DFT results

* Hf-doped BaTiO3 perovskite (2 Hf replacing Ti per 8 f.u.), one quasi-random cell, stress-free, space group Cm, pseudocubic axes a ≤ b ≤ c, single domain at 0 K and fixed strain: DFT-PBEsol (remark: the same calculation in r2SCAN+rVV10 missed its lab check; the cell is polar, so this may be a frozen ferroelectric's response) large-signal ε_r (E ∥ b, ±1 MV/cm) 52.7, b-axis induced polarization at E = 1 MV/cm (stiffer bias polarity) 3.97 μC cm⁻², energy storage density at 1 MV/cm along b, in the stiffer direction 1.93 J/cm³, induced dipole moment per unit volume at 1 MV/cm along the dielectrically softer sense of b 5.19 μC cm⁻², stored energy density ∫E dP from 0 to 1 MV/cm along b, on the softer side of the P–E curve 2.77 J/cm³
* wurtzite AlN doped with 41.7% Lu on the cation sites, 0 GPa, Al28Lu20N48 quasirandom supercell, single configuration: r2SCAN+rVV10 effective CN of Al 3.9, average bond length of Al 1.924 angstrom, effective CN of Lu 4.0, average bond length of Lu 2.168 angstrom, effective CN of N 3.6, average bond length of N 1.987 angstrom
* gas-phase dissociation SiMe3(tBu)⁺ → SiMe3⁺ + tBu: ωB97M-V//ωB97X-D3(BJ) (remark: not checked against measurements) energy of dissociation at 0 K 1.40 eV
* trigonal Te (P3121, No. 152), interstitial F atom (F_i): DD-RSH-CAM (remark: an unsure finite-size correction; a lower state may be missing; spin-orbit coupling matters here, and is left out; this method missed its lab check) (+1/−1) CTL above the VBM 0.29 eV, (+1/−1) CTL below the CBM 0.15 eV
* H/Si(100)-(2×1) at one H per dimer atom, reaction Si-H* + Hf(NEtMe)4 → Si-Hf(NEtMe)3* + HNEtMe (Hf(NEtMe)4 = tetrakis(ethylmethylamido)hafnium), surface cell area 1.18 nm², p = 10 Pa: transition-state theory on HSE06-D3(BJ)//r2SCAN+rVV10 (remark: r2SCAN+rVV10 missed its lab check on sticking probabilities; crowded by its periodic images) lg(r_net / s⁻¹) per site, competing pathways excluded, T = 150 °C 1.0, lg(r_net / s⁻¹) per site, competing pathways excluded, T = 250 °C 0.0, lg(r_net / s⁻¹) per site, competing pathways excluded, T = 350 °C -0.7, lg(r_net / s⁻¹) per site, competing pathways excluded, T = 450 °C -1.3
* non-crystalline In–Ga–Zn oxide with [In]:[Ga]:[Zn] = 1:1:2, O atom (bonded to 1 In, 1 Ga and 2 Zn; 3.96 Å from the defect) at interstitial H (charge +1; as a hydroxyl; nearest metals In at 2.5 Å, In at 2.6 Å, Zn at 2.7 Å, In at 2.8 Å and Zn at 2.8 Å): DFT (r2SCAN) (remark: not checked against measurements; a learned potential made the glass; without the cell's charged background, about 0.2 eV higher per unit of positive charge; with the core hole its sign may differ) initial-state chemical shift of the O 1s binding energy from its mean in the defect-free film -0.55 eV, initial-state O 1s core-level shift (CLS) from the same atom's binding energy in the pristine structure -0.03 eV
* HfZrO4 (Pc), C on O's site next to a vacancy of O, polar orthorhombic phase, Hf and Zr in alternate (001) planes, charge +3, spin 1/2, on the O site with 1 Hf and 2 Zr at a mean 2.11 Å and the O site with 2 Hf and 1 Zr at a mean 2.11 Å, about C1 symmetry, nucleus: O with 2 Hf at 2.08 to 2.22 Å and 2 Zr at 2.14 to 2.25 Å, 4.23 Å from the atom with the most spin: hybrid DFT (HSE06) smallest-magnitude principal value of the ¹⁷O hyperfine tensor -5.21 MHz, ¹⁷O principal hyperfine coupling constant (middle by magnitude) -5.25 MHz, ¹⁷O HFC principal value A_ii (greatest in magnitude) -15.0 MHz, core-polarisation term of the isotropic ¹⁷O HFCC 2.61 MHz
* scandium-doped ZrO2 in the polar Pca2_1 phase, Sc on 6.25% of cation sites with compensating V_O on 1.56% of O sites, film orientation (111), biaxial strain +3%, one Zr30Sc2O63 SQS, switching path: uniform, via tetragonal: DFT (r2SCAN) (remark: the same calculation in r2SCAN+rVV10 missed its lab check; the polar phase is strongly distorted; probably an upper bound; the tetragonal structure is distorted; real films switch at far lower fields) intrinsic switching field from the maximum slope of the energy path, forward 6.0 MV/cm, E_c,int from the path's maximum slope, backward direction 2.2 MV/cm
* Co (P63/mmc, No. 194), close-packed step edges (alternating A/B) on the (0001) face, average of the two alternating single-layer steps on the unreconstructed stepped (01-16) surface with 6.4 Å wide terraces: DFT-PBEsol step relaxation energy per period (unrelaxed minus relaxed) 39 meV, excess broken bonds over the flat terrace per repeat unit of the step edge (bond length ≤ 2.92 Å) 2, unit cell length along the step edge 2.45 angstrom, height difference between adjacent terraces 1.98 angstrom
* β-Si3N4, C–B defect pair (C_Si–B_Si), charge +1, Cs symmetry, local vibrational mode: the highest of 4 found about its light atoms, mainly a stretch of N-C: PBEsol at r2SCAN's lattice (remark: further local modes may be missing) harmonic vibrational frequency 1286 1/cm
* B- and P-doped silica glass with B:P:Si = 3:2:14 (simulated as Si28B6P4O75), reaction B-O + H2 → B-H + H-O of one molecule with one B-O bond, at one 1.35 Å bond picked as typical, with the attacked B bonded to 3 O, and the leaving O to 1 B and 1 Si at an angle of 142° to the bond, before the molecule comes: r2SCAN+rVV10 (remark: the glass is a bond-switching model) partial charge of the attacked boron from Bader analysis 2.43 e, net Bader charge on the departing O -1.62 e
* bare amorphous InGaZnO4, N atom (bonded to H and 2 Si, and to Ga of the surface; donating an H bond to O) of intact adsorbed SiMe3(NHSiMe3), coverage 0.86 per nm²: PBEsol ΔSCF on r2SCAN+rVV10 geometries (remark: not checked against measurements; one small patch, and a learned potential made the glass; a bond of the surface opens) core-level N 1s binding-energy shift (relative to N bonded to H and 2 Si in gaseous SiMe3(NHSiMe3)) 1.37 eV